crystal & case & functional & remark & Bader effective charge of iridium in the ground state [e] & Bader charge of Ir with the core hole (hole charge included) [e] \\
\hline
O-covered Ir(111) (0.25 ML, fcc sites, 2×2) & surface Ir atom (bonded to 9 Ir, and to O of the adsorbate; 1.2 Å below the adsorbate-free surface's top heavy atom) beside intact adsorbed MoOCl4, adsorbate coverage of 0.98 per nm² & r²SCAN on r²SCAN+rVV10 geometries & at best metastable, as a reacted form is lower & 0.16 & -0.01 \\